When a (111)-oriented surface of α′-Ag3In (4.8 Å thick film) is calculated with GGA-PBEsol, the surface energy is 0.76 J m-2. When a (010)-oriented surface of CaScNi2Al4 (space group Amm2, No. 38) (6.0 Å thick film) is calculated with r²SCAN, the surface energy is 1.62 J m-2. When a (11-20)-oriented surface of BaBePH (space group P3m1, No. 156) (17.9 Å thick film) is calculated with GGA-PBEsol, the surface energy is 0.65 J m-2. We ran HSE12 on a (010)-oriented surface of Al2BAs3 (space group Imm2, No. 44) (17.1 Å thick film) (remark: doubtful: it includes the strain energy of another functional's geometry) and found that its surface energy is 1.08 J m-2. When a (11-20)-oriented surface of ZrTa3Al2C2 (space group P3m1, No. 156) (6.2 Å thick film) is calculated with r²SCAN, the surface energy is 2.66 J m-2. We ran optB88-vdW on a (001)-oriented surface of LaIr4Ge6 (space group I-42m, No. 121) (13.4 Å thick film) (remark: doubtful: it includes the strain energy of another functional's geometry) and found that its surface energy is 1.11 J m-2. When the (11-20) surface of Ca2MgO3 (space group P-3m1) (9.7 Å film) is calculated with HSE06, the surface energy is 1.50 J m-2. We ran r2SCAN+SOC on a (11-20)-oriented surface of Nb3TiC2Ge2 (space group P3m1, No. 156) (7.9 Å thick film) (remark: doubtful: it includes the strain energy of another functional's geometry) and found that its surface energy is 2.31 J m-2. When a (010)-oriented surface of Zr8N2O (space group C2/m, No. 12) (3.8 Å thick film) is calculated with LDA (remark: doubtful: it includes the strain energy of another functional's geometry), the surface energy is 2.43 J m-2. When the (010) surface of In5Cl3I2 (space group C2/m) (4.8 Å film) is calculated with GGA-PBEsol, the surface energy is 0.09 J m-2. When the (100) surface of CaAgCuSi2 (space group I-4m2) (4.1 Å film) is calculated with SCAN+rVV10 (remark: doubtful: it includes the strain energy of another functional's geometry), the surface energy is 1.25 J m-2. When a (110)-oriented surface of MgScPtAu (space group F-43m, No. 216) (11.5 Å thick film) is calculated with MS0 (remark: doubtful: it includes the strain energy of another functional's geometry), the surface energy is 1.29 J m-2. We ran GGA-PBEsol on the (110) surface of TaAu5 (space group P4/mmm) (8.2 Å film) and found that its surface energy is 1.54 J m-2. We ran GGA-PBEsol on a (110)-oriented surface of MgIrRhAl (space group F-43m, No. 216) (6.4 Å thick film) and found that its surface energy is 2.19 J m-2. When a (001)-oriented surface of Y3Fe4Ga4 (space group I-43m, No. 217) (10.9 Å thick film) is calculated with PET-OMat-S (machine-learned potential), the surface energy is 1.42 J m-2. We ran HSEsol on a (110)-oriented surface of V3Rh2Pt (space group P4/mmm, No. 123) (3.8 Å thick film) (remark: doubtful: it includes the strain energy of another functional's geometry) and found that its surface energy is 2.93 J m-2. We ran LDA on a (11-20)-oriented surface of Mg2Cd3SeTe4 (space group R3m, No. 160) (6.8 Å thick film) (remark: doubtful: it includes the strain energy of another functional's geometry) and found that its surface energy is 0.44 J m-2. We ran GGA-PBEsol on the (010) surface of Ti2Ta2Zn (space group Fmmm) (6.5 Å film) and found that its surface energy is 2.07 J m-2. When a (11-20)-oriented surface of KTlI2 (space group R-3m, No. 166) (7.4 Å thick film) is calculated with MACE-MPA-0 (machine-learned potential), the surface energy is 0.17 J m-2. When the (10-10) surface of Nb6CN2 (space group P-31m) (18.4 Å film) is calculated with GGA-PBEsol, the surface energy is 2.99 J m-2. When a (10-10)-oriented surface of Ca2HfIr3 (space group P63/mmc, No. 194) (14.7 Å thick film) is calculated with GGA-PBEsol, the surface energy is 1.53 J m-2. When the (11-20) surface of KLuO2 (space group P63/mmc) (6.7 Å film) is calculated with HSE06, the surface energy is 1.03 J m-2. We ran HSE06 on the (010) surface of NaLiTe (space group Pnma) (4.6 Å film) and found that its surface energy is 0.37 J m-2. We ran GGA-PBEsol on a (10-10)-oriented surface of ScNiAl (space group P-62m, No. 189) (17.7 Å thick film) and found that its surface energy is 1.99 J m-2. When a (0001)-oriented surface of Fe9PtPd2 (space group P-3m1, No. 164) (12.7 Å thick film) is calculated with MACE-MPA-0 (machine-learned potential), the surface energy is 1.75 J m-2. We ran GGA-PBEsol on a (010)-oriented surface of TaNb3As2P2 (space group Cm, No. 8) (5.1 Å thick film) and found that its surface energy is 2.75 J m-2. We ran HSE12 on the (010) surface of NiIn2 (space group Fddd) (11.7 Å film) (remark: doubtful: it includes the strain energy of another functional's geometry) and found that its surface energy is 0.80 J m-2. When the (001) surface of BaIrAs2 (space group Cmcm) (6.8 Å film) is calculated with GGA-PBEsol, the surface energy is 0.82 J m-2. We ran HSE06 on a (100)-oriented surface of SrAg4 (space group I4/mmm, No. 139) (4.3 Å thick film) (remark: doubtful: it includes the strain energy of another functional's geometry) and found that its surface energy is 0.62 J m-2. We ran GGA-PBEsol on a (101)-oriented surface of Sc5ZrAu4 (space group P4/mmm, No. 123) (9.8 Å thick film) and found that its surface energy is 1.62 J m-2. We ran GGA-PBEsol on the (001) surface of PtAu4Ag4 (space group I4/mmm) (4.1 Å film) and found that its surface energy is 1.26 J m-2. When a (100)-oriented surface of CaPdCuGa2 (space group I-4m2, No. 119) (8.5 Å thick film) is calculated with r2SCAN-L (remark: doubtful: it includes the strain energy of another functional's geometry), the surface energy is 0.97 J m-2.